Computed values

Formula, Case, Functional, Remark, Result
F-43m GaAs host with carbon incorporated at 3.12% of the arsenic lattice positions (6.9×10²⁰ cm⁻³), "periodic charge-neutral doping, pristine r2SCAN lattice constants, SOC not included", TASK on r2SCAN geometries, the same calculation in HSE06 missed its lab check, upward shift of the absorption onset energy 0.194 eV; hole optical mass 0.410 m0; bare plasma frequency ωp 1.52 eV
Ge (Fd-3m) doped with 0.463 at.% substitutional Sb (2.0×10²⁰ cm⁻³), "neutral dopants arranged periodically, fixed undoped r2SCAN cell, without spin-orbit interaction, Ec evaluated at L", DFT-r2SCAN, the same calculation in HSE06 missed its lab check; the sampled k-points may miss some valleys, "blue shift of the absorption edge of the undoped host at the same electron concentration in jellium 0.298 eV; optical effective mass m*_opt of the dopant-free host with as many extra electrons and a uniform neutralizing background 0.135 m0; unscreened ħω_p (undoped host, same electron count, jellium background) 1.44 eV"
R3m InGaZnO4 with 25% of the Ga atoms replaced by Sn (3.1×10²¹ cm⁻³), "host crystal with unmixed Ga and Zn layers at its undoped r2SCAN lattice constants, regularly spaced neutral dopants, without spin-orbit effects", TASK on r2SCAN geometries, the same calculation in HSE06 missed its lab check, "rigid-band blue shift of the absorption edge of the undoped host at the same electron density 1.906 eV; Drude effective mass of the dopant-free host with as many conduction electrons, modelled with rigid bands 0.655 m0; unscreened plasma frequency ħω_p (rigid-band model of the undoped host, same electron density) 2.54 eV"
"heavily beryllium-doped GaN (P63mc, 6.25% of the gallium replaced, 2.7×10²¹ dopant atoms/cm³)", "periodic charge-neutral doping, pristine r2SCAN lattice constants, SOC not included", LAK on r2SCAN geometries, the same calculation in HSE06 missed its lab check; the Fermi level is uncertain, upward shift of the absorption onset energy 0.469 eV
F-43m InP host with silicon incorporated at 3.7% of the indium lattice positions (7.3×10²⁰ cm⁻³), "periodically arranged neutral impurities, cell dimensions from r2SCAN+rVV10 for the undoped crystal, no spin-orbit interaction", LAK on r2SCAN geometries, the same calculation in HSE06 missed its lab check; the sampled k-points may miss some valleys, "blue shift of the absorption edge of the undoped host at the same electron concentration in jellium 0.917 eV; optical effective mass m*_opt of the dopant-free host with as many extra electrons and a uniform neutralizing background 0.302 m0; unscreened ħω_p (undoped host, same electron count, jellium background) 1.82 eV"
GaAs (F-43m) with Sn on 6.25% of the Ga sites (1.4×10²¹ cm⁻³), "periodic array of neutral dopants, at the undoped r2SCAN lattice, no spin-orbit coupling", DFT-r2SCAN, the same calculation in HSE06 missed its lab check, "rigid-band blue shift of the absorption edge of the undoped host at the same electron density 0.962 eV; Drude effective mass of the dopant-free host with as many conduction electrons, modelled with rigid bands 0.234 m0; unscreened plasma frequency ħω_p (rigid-band model of the undoped host, same electron density) 2.84 eV"
F-43m InAs host with silicon incorporated at 3.12% of the indium lattice positions (5.6×10²⁰ cm⁻³), "periodically arranged neutral impurities, cell dimensions from r2SCAN+rVV10 for the undoped crystal, no spin-orbit interaction", HSE06 on r2SCAN geometries, this method missed its lab check; the sampled k-points may miss some valleys, "blue shift of the absorption edge of the undoped host at the same electron concentration in jellium 1.449 eV; optical effective mass m*_opt of the dopant-free host with as many extra electrons and a uniform neutralizing background 0.228 m0; unscreened ħω_p (undoped host, same electron count, jellium background) 1.83 eV"
Ge (Fd-3m) with Ga on 1.56% of the Ge sites (6.8×10²⁰ cm⁻³), "periodic array of neutral dopants, at the undoped r2SCAN lattice, no spin-orbit coupling, conduction band edge taken at L", HSE06 on r2SCAN geometries, this method missed its lab check, blue shift of the absorption edge of the undoped host at the same hole concentration in jellium 0.588 eV; optical mass of the pristine host at the same hole density with compensating jellium 0.289 m0; bare plasma energy of the undoped host with the same number of holes in jellium 1.80 eV